{"formula": "hydrogen interstitial (H_i) in amorphous In-Si oxide with In:Si = 14:1", "case": "152-atom sample no. 4", "xc": "HSE06 + transition-state theory with r2SCAN prefactors", "remark": "a learned potential made the glass; the activation energy is too high, to judge by measurements on In-Ga-Zn oxides", "effective activation energy of defect diffusion, charge state +1, 100 to 400 °C [eV]": 1.01, "log10 of the diffusion pre-exponential factor D_0 in cm²/s, charge state +1, 100 to 400 °C": -1.6}
{"formula": "interstitial H in amorphous In-Ga-Zn oxide (In:Ga:Zn = 1:1:2)", "case": "162-atom sample no. 6", "xc": "HSE06 (relaxed in HSE06) + transition-state theory with r2SCAN prefactors", "remark": "a learned potential made the glass; the activation energy is too high, to judge by measurements", "effective activation energy of defect diffusion, charge state +1, 100 to 400 °C [eV]": 1.10, "log10 of the diffusion pre-exponential factor D_0 in cm²/s, charge state +1, 100 to 400 °C": -1.8}
{"formula": "a-In-Ga-Zn-O (In:Ga:Zn = 1:2:1) containing an H_i defect", "case": "171-atom sample no. 6", "xc": "DD-PBE0 + transition-state theory with r2SCAN prefactors", "remark": "a learned potential made the glass; the activation energy is too high, to judge by measurements", "effective activation energy of defect diffusion, charge state +1, 100 to 400 °C [eV]": 0.85, "log10 of the diffusion pre-exponential factor D_0 in cm²/s, charge state +1, 100 to 400 °C": -2.7}
{"formula": "a-In-Sn-Zn-O (In:Sn:Zn = 1:1:1) containing an H_i defect", "case": "150-atom sample no. 3", "xc": "HSE06 (relaxed in HSE06) + transition-state theory with r2SCAN prefactors", "remark": "a learned potential made the glass; the activation energy is too high, to judge by measurements on In-Ga-Zn oxides", "effective activation energy of defect diffusion, charge state +1, 100 to 400 °C [eV]": 1.04, "log10 of the diffusion pre-exponential factor D_0 in cm²/s, charge state +1, 100 to 400 °C": -3.0}